ordered Zr₀.₅Ti₀.₅Si [P2₁/m, #11], neutral missing silicon atom (next to 2 Si, 3 Ti and 4 Zr), supercell size: 32 atoms, reference: pure elements
functional: DFT-r2SCAN
remark: doubtful: it includes the strain energy of another functional's geometry
defect formation enthalpy ΔHf: 2.67 eV